AlBP$_{2}$ (space group R3m), -0.8% strain applied along the [0001] axis; PET-MAD-S 1.6 (machine-learned potential) (remark: without LO-TO splitting); highest Γ-point phonon frequency: 721 1/cm
Ga$_{3}$PSb$_{2}$ (space group Imm2); DFT-LDA; V/N: 24.9 A^3/atom
GaBPSb (space group P3m1); GGA-PBEsol; hole effective mass (harmonic mean over directions): 0.234 m_e; Hill-averaged shear modulus G$_{H}$: 65.10 GPa; VRH-averaged elastic modulus E: 157.9 GPa; C$_{11}$: 192.6 GPa; C$_{12}$: 49.02 GPa
MoSiC$_{2}$ (space group P$\bar{4}$m2); GGA-PBEsol; lowest Γ-point phonon frequency excluding acoustic modes (imaginary reported as negative): -47.63 1/cm